NbSe2(0001) on CsN3(112)
functional: r2SCAN+rVV10 with HSE06 band edges
remark: this method failed a lab check: a barrier's change between two metals on one substrate
electron barrier: 4.84 eV
hole barrier: 0.565 eV

TaRu(110) on AlO2H(100)
functional: r2SCAN+rVV10 with HSE06 band edges
remark: this method failed a lab check: a barrier's change between two metals on one substrate
electron barrier: 2.80 eV
hole barrier: 5.05 eV

YB6(110) on CdSnP2(110)
functional: r2SCAN+rVV10 with HSE06 band edges
remark: this method failed a lab check: a barrier's change between two metals on one substrate
electron barrier: 0.557 eV
hole barrier: 0.642 eV

WC(10-10) on tetragonal ZrO2(001)
functional: r2SCAN+rVV10 with HSE06 band edges
remark: this method failed a lab check: a barrier's change between two metals on one substrate
electron barrier: 1.85 eV
hole barrier: 3.84 eV

Fm-3m Al(110) on P-4m2 Si3Ge(112) [diamond structure (110)]
functional: r2SCAN+rVV10 with HSE06 band edges
remark: this method failed a lab check: a barrier's change between two metals on one substrate
electron barrier: 0.615 eV
hole barrier: 0.209 eV

Sr3SnO(110) on cubic BN(110)
functional: r2SCAN+rVV10 with HSE06 band edges
remark: this method failed a lab check: a barrier's change between two metals on one substrate
electron barrier: 1.46 eV
hole barrier: 4.33 eV

HfSi/SiGe(110) interface
functional: r2SCAN with HSE06 band edges
electron barrier: 0.625 eV
hole barrier: 0.410 eV

Cu(100) on ZrGeO4(001)
functional: r2SCAN+rVV10 with HSE06 band edges
remark: this method failed a lab check: a barrier's change between two metals on one substrate
electron barrier: 1.18 eV
hole barrier: 4.64 eV

HfSiS/ML InSe junction
functional: r2SCAN+rVV10 with HSE06 band edges
remark: this method failed a lab check: a barrier's change between two contacts, against spectra
electron barrier: 0.647 eV
hole barrier: 1.77 eV

TaSb2(001) on Bi2SiO5(100)
functional: r2SCAN+rVV10 with HSE06 band edges
remark: this method failed a lab check: a barrier's change between two metals on one substrate
electron barrier: 1.21 eV
hole barrier: 2.53 eV

Nb5Si3/SiGe(001) interface
functional: r2SCAN with HSE06 band edges
electron barrier: 0.468 eV
hole barrier: 0.566 eV

TiAl(001) on Ga4GeO8(20-1)
functional: r2SCAN+rVV10 with HSE06 band edges
remark: this method failed a lab check: a barrier's change between two metals on one substrate
electron barrier: 0.591 eV
hole barrier: 3.66 eV

Zr(0001) on Si3Ge(110) [diamond structure (100)]
functional: r2SCAN+rVV10 with HSE06 band edges
remark: this method failed a lab check: a barrier's change between two metals on one substrate
electron barrier: 0.385 eV
hole barrier: 0.440 eV

Ca(100) on MgGeP2(110)
functional: r2SCAN+rVV10 with HSE06 band edges
remark: this method failed a lab check: a barrier's change between two metals on one substrate
electron barrier: 0.324 eV
hole barrier: 1.76 eV

Sb(0001)/ML ZrS2 junction
functional: r2SCAN+rVV10 with HSE06 band edges
remark: this method failed a lab check: a barrier's change between two contacts, against spectra
electron barrier: 0.250 eV
hole barrier: 1.74 eV

Fm-3m Ag(111) on 4H SiC(11-20), fit 2
functional: r2SCAN+rVV10 with HSE06 band edges
remark: this method failed a lab check: a barrier's change between two metals on one substrate
electron barrier: 1.68 eV
hole barrier: 1.46 eV

Fm-3m NbC(100) on F-43m AlAs(110)
functional: r2SCAN+rVV10 with HSE06 band edges
remark: this method failed a lab check: a barrier's change between two metals on one substrate
electron barrier: 1.07 eV
hole barrier: 0.911 eV

Zr/CdS(0001) interface
functional: r2SCAN with HSE06 band edges
remark: this method failed a lab check: a barrier's change between two contacts on one III–V crystal; this method failed a lab check: a barrier's change between two nitrides or other such compounds on Si or Ge
electron barrier: -0.503 eV
hole barrier: 2.67 eV

TiTe2/ML PtS2 junction
functional: r2SCAN+rVV10 with HSE06 band edges
remark: this method failed a lab check: a barrier's change between two contacts, against spectra
electron barrier: 0.777 eV
hole barrier: 1.87 eV

SrPd2(110) on GaP(110)
functional: r2SCAN+rVV10 with HSE06 band edges
remark: this method failed a lab check: a barrier's change between two metals on one substrate
electron barrier: 1.36 eV
hole barrier: 0.856 eV

a-Ga0.8Y0.2O1.5/GaN interface
functional: r2SCAN with hybrid band edges
remark: a learned potential made the glass; this method failed a lab check: barrier for electrons
electron barrier: 0.724 eV

ZrSi2/AlGaSb2(001) interface
functional: r2SCAN with HSE06 band edges
remark: this method failed a lab check: a barrier's change between two contacts on one III–V crystal; this method failed a lab check: a barrier's change between two nitrides or other such compounds on Si or Ge
electron barrier: 0.371 eV
hole barrier: 0.477 eV

Pt/ZnS(110) interface
functional: r2SCAN with HSE06 band edges
remark: this method failed a lab check: a barrier's change between two contacts on one III–V crystal; this method failed a lab check: a barrier's change between two nitrides or other such compounds on Si or Ge
electron barrier: 1.50 eV
hole barrier: 1.86 eV
expt.: Pt on ZnS: Schottky barrier for electrons = 1.84 eV (298 K, vacuum-cleaved surface, photoresponse)

monolayer GaSe on ZrSiTe
functional: r2SCAN+rVV10 with HSE06 band edges
remark: this method failed a lab check: a barrier's change between two contacts, against spectra
electron barrier: 1.54 eV
hole barrier: 1.45 eV